r2SCAN run on quaternary Heusler CrFeCoGa (F-43m), (111) surface, ending in half a plane of Fe over Cr and, on the other side, ending in half a plane of Fe over Ga finished: surface energy averaged over both terminations = 2.48 J m-2, mean tensile surface stress averaged over in-plane directions = 1.3 N/m
r2SCAN run on MgPd4Cu3(100) (P4/mmm), MgPd2Cu-terminated, with Pd2Cu2 beneath and, on the other side, Pd2Cu2-terminated, with MgPd2Cu beneath finished: surface energy averaged over both terminations = 1.52 J m-2, mean tensile surface stress averaged over in-plane directions = 1.7 N/m
r2SCAN run on ordered ScSe0.25S0.75(010) (Cmmm), Sc-terminated, with 2 S beneath and, on the other side, Sc2SeS-terminated, with Sc beneath finished: surface energy averaged over both terminations = 0.61 J m-2, mean tensile surface stress averaged over in-plane directions = 2.1 N/m
r2SCAN run on perovskite MnVO3 (Pnma), (010) surface, ending in O over V and, on the other side, ending in MnO over O finished: surface energy averaged over both terminations = 1.01 J m-2, mean tensile surface stress averaged over in-plane directions = 0.0 N/m
r2SCAN run on TmAu3 (Pmmn), (010) surface, ending in TmAu over 2 Au and, on the other side, ending in 2 Au over TmAu finished: surface energy averaged over both terminations = 1.22 J m-2, mean tensile surface stress averaged over in-plane directions = 0.9 N/m
r2SCAN run on Ni2O(PO4) (I4_1/amd), (103) facet, O-terminated, with P beneath and, on the other side, O-terminated, with O, Ni and O beneath finished: surface energy averaged over both terminations = 1.33 J m-2, mean tensile surface stress averaged over in-plane directions = 1.2 N/m
r2SCAN+rVV10 run on La5Sb3Br(10-11) (P6_3/mcm), Br-terminated, with La beneath and, on the other side, La-terminated, with Sb beneath finished: surface energy averaged over both terminations = 0.99 J m-2, mean tensile surface stress averaged over in-plane directions = 0.7 N/m
r2SCAN run on Ti3Pd5(100) (P4/mmm), TiPd3-terminated, with Ti2Pd2 beneath and, on the other side, Ti2Pd2-terminated, with TiPd3 beneath finished: surface energy averaged over both terminations = 2.17 J m-2, mean tensile surface stress averaged over in-plane directions = 2.1 N/m
r2SCAN run on DyRh2Ge2(001) (I4/mmm), Dy-terminated, with Ge beneath and, on the other side, Ge-terminated, with 2 Rh beneath finished: surface energy averaged over both terminations = 1.28 J m-2, mean tensile surface stress averaged over in-plane directions = -0.2 N/m
r2SCAN run on SrRh6SiAs3(10-10) (P-6m2), terminated by a half layer of As, with Rh beneath finished: surface energy averaged over both terminations = 1.33 J m-2, mean tensile surface stress averaged over in-plane directions = 1.6 N/m
r2SCAN run on Y4GeSi3 (Pmm2), (010) surface, ending in Y2GeSi over Y2Si2 and, on the other side, ending in Y2Si2 over Y2GeSi finished: surface energy averaged over both terminations = 1.67 J m-2, mean tensile surface stress averaged over in-plane directions = 1.1 N/m
r2SCAN run on Y5Al3C4(100) (P4/mbm), Y-terminated, with YAl beneath and, on the other side, C-terminated, with C and Al beneath finished: surface energy averaged over both terminations = 1.58 J m-2, mean tensile surface stress averaged over in-plane directions = -0.7 N/m
r2SCAN+rVV10 run on HgBeTe2 (I-42d), (101) surface, ending in half a plane of Hg over Te finished: surface energy averaged over both terminations = 0.55 J m-2, E − E_VBM of occupied surface states = 0.39 eV, mean tensile surface stress averaged over in-plane directions = 0.0 N/m
r2SCAN run on A15 Nb3Ir(111), terminated by 3 Nb, with Ir beneath and, on the other side, Ir-terminated, with 3 Nb beneath finished: surface energy averaged over both terminations = 2.87 J m-2, mean tensile surface stress averaged over in-plane directions = 3.1 N/m
r2SCAN run on BaIr2Cu(01-12) (R3m), BaIr-terminated, with Ir beneath and, on the other side, Cu-terminated, with Ir beneath finished: surface energy averaged over both terminations = 1.42 J m-2, mean tensile surface stress averaged over in-plane directions = 1.1 N/m
r2SCAN run on La2ZnAl(100) (P4/mmm), terminated by 2 La, with ZnAl beneath and, on the other side, ZnAl-terminated, with 2 La beneath finished: surface energy averaged over both terminations = 1.16 J m-2, mean tensile surface stress averaged over in-plane directions = 0.8 N/m
r2SCAN run on γ-Ni31Si12(10-11), terminated by Ni (out of NiSi), with Si beneath and, on the other side, terminated by Si (out of NiSi), with Ni beneath finished: surface energy averaged over both terminations = 2.29 J m-2, mean tensile surface stress averaged over in-plane directions = 2.3 N/m
r2SCAN+rVV10 run on In3AsTe3(20-1) (Cm), Te-terminated, with In beneath and, on the other side, In-terminated, with As beneath finished: surface energy averaged over both terminations = 0.50 J m-2, mean tensile surface stress averaged over in-plane directions = 0.1 N/m
r2SCAN run on Ba3MgGeN4 (Pnna), (011) surface, ending in Ba over MgN2 and, on the other side, ending in Ge over BaN finished: surface energy averaged over both terminations = 0.93 J m-2, onset of empty surface states below the bulk CB edge = 0.79 eV, mean tensile surface stress averaged over in-plane directions = 0.5 N/m
r2SCAN run on Ti2Ru3As2(01-12) (R3m), terminated by a half layer of Ru, with 2 Ti beneath and, on the other side, terminated by a half layer of Ru, with As beneath finished: surface energy averaged over both terminations = 2.09 J m-2, mean tensile surface stress averaged over in-plane directions = 1.0 N/m
r2SCAN run on Sr2PtCuP2(10-12) (P-6m2), PtP-terminated, with 2 Sr beneath and, on the other side, CuP-terminated, with 2 Sr beneath finished: surface energy averaged over both terminations = 0.86 J m-2, mean tensile surface stress averaged over in-plane directions = 0.3 N/m
r2SCAN run on ordered Sn0.5Ge0.5(100) (F-43m), Ge-terminated, with Sn beneath and, on the other side, Sn-terminated, with Ge beneath finished: surface energy averaged over both terminations = 0.84 J m-2, mean tensile surface stress averaged over in-plane directions = 0.5 N/m
r2SCAN run on LaCu13 (Fm-3c), (100) surface, ending in La over 2 Cu and, on the other side, ending in 2 Cu over 2 Cu and 5 Cu finished: surface energy averaged over both terminations = 1.53 J m-2, mean tensile surface stress averaged over in-plane directions = 0.9 N/m
r2SCAN+rVV10 run on YAlSe3(20-1) (Pm), terminated by Se (out of AlSe2), with Se and Y beneath and, on the other side, terminated by AlSe (out of AlSe2), with Se beneath finished: surface energy averaged over both terminations = 0.40 J m-2, mean tensile surface stress averaged over in-plane directions = -0.1 N/m